First-principles data

* α-cristobalite AlPO4: r2SCAN0 theoretical least direct gap 8.61 eV, density 2.27 g/cm³, energy above competing phases 5 meV/atom [measured: density = 2.28 g/cm³ (orthorhombic (pseudotetragonal), calculated from X-ray cell)]
* monoclinic K3NaFeCl6 (space group P2_1/m, monoclinic): r2SCAN+U+rVV10 theoretical least direct gap 3.20 eV
* Na3AlAs2 (space group Ibam): DFT-HSE06 theoretical least direct gap 1.82 eV
* triclinic Hf4Ta2O13 (space group P-1, triclinic): DFT-HSE06 theoretical least direct gap 5.13 eV, density 10.61 g/cm³, energy above competing phases 25 meV/atom
* rhombohedral KLaSe2 (space group R-3m, rhombohedral): DFT-HSE06 theoretical least direct gap 3.41 eV
* cubic Tl3AsO4 (space group I-43m, cubic): DFT-r2SCAN theoretical least direct gap 2.50 eV
* rhombohedral In2Se2S (space group R-3m, rhombohedral): DFT-HSE06 theoretical least direct gap 1.31 eV
* triclinic Hg5Te2Br12 (space group P1, triclinic): DFT-HSE06 theoretical least direct gap 2.40 eV
* Ca2LuRuO6 (space group P1): DFT-r2SCAN theoretical least direct gap 1.40 eV
* monoclinic AgFe2OCl5 (space group Cm, monoclinic): r2SCAN+U+rVV10 theoretical least direct gap 1.54 eV
* Hg5In2Te8 (space group I-4m2): DFT-HSE06 theoretical least direct gap 0.83 eV [measured: Hg5In2Te8 (F-43m): band gap = 0.7 eV (298 K)]
* rhombohedral Li3OF (space group R3c, rhombohedral): DFT-HSE06 theoretical least direct gap 6.70 eV